We ran r2SCAN with HSE06 band edges on Cr3Ge on SiGe(110) and found that its electron barrier is 0.690 eV and its hole barrier is 0.345 eV.
We ran r2SCAN+rVV10 with HSE06 band edges on ε-GaSe(0001) deposited on hexagonal Si3N4(0001) and found that its valence offset (film less substrate) is -0.0608 eV and its conduction offset (film less substrate) is -4.07 eV.